Simulation summary

Q: What does r2SCAN+D3(BJ) give for Ga$_{2}$S$_{4}$Zn (R3m)?
A: The energy relative to the I-4 structure is 148.0 meV/atom.

Q: What does r2SCAN+D3(BJ) give for H$_{2}$LiN (Fddd) (remark: doubtful: it includes the strain energy of another functional's geometry)?
A: The energy relative to the I-4 structure is 1.35 meV/atom.